DFT results

| Compound | Case | Method | Remark | q for E_VBM ≤ E_F ≤ E_CBM in a-InGaZnO4 [e] |
|---|---|---|---|---|
| Ge on Si's site near the interface of amorphous SiO2 on amorphous InGaZnO4 | 2.4 Å into the amorphous SiO2 from interface 2, at a site bonded to 4 O | DFT-HSE06 | one site in one model; shallow levels aren't counted | 0.00 |